DFT results

r2SCAN+DMFT at 600 K with no U on the anions, paramagnetic gives Na₂Ti₄O₉ in C2/m (double counting: following, bands: r2scan, kelvin: 600) a largest long-lived local moment along one axis in paramagnetic DMFT of 0.04 Bohr magnetons and a largest DMFT instantaneous local moment m_inst along the spin quantisation axis of 1.28 Bohr magnetons. r2SCAN+DMFT at 600 K with J = 1.24 eV, paramagnetic gives SrRuO₄ in I4₁/a (j: 1.24, double counting: following, bands: r2scan, kelvin: 600) a largest long-lived local moment along one axis in paramagnetic DMFT of 1.59 Bohr magnetons and a largest DMFT instantaneous local moment m_inst along the spin quantisation axis of 2.19 Bohr magnetons. PBEsol+DMFT at 600 K, paramagnetic gives BaZnCoF₇ in P2₁/c (double counting: following, bands: pbesol, kelvin: 600) a largest long-lived local moment along one axis in paramagnetic DMFT of 3.80 Bohr magnetons and a largest DMFT instantaneous local moment m_inst along the spin quantisation axis of 3.82 Bohr magnetons.